| compound | space group | case | functional | remark | result |
|---|---|---|---|---|---|
| monoclinic Sr2InSn | P21/m | - | DFT-PBEsol | without LO-TO splitting | maximum zone-center phonon frequency (no LO-TO splitting) 144 1/cm |
| monoclinic AuAgBiSe3 | P21/m | neutral gold-on-bismuth antisite defect, 24-atom cell | optB86b-vdW | - | density of states N(E) averaged over approximately EF ± 0.4 eV 0.447 states/eV per atom |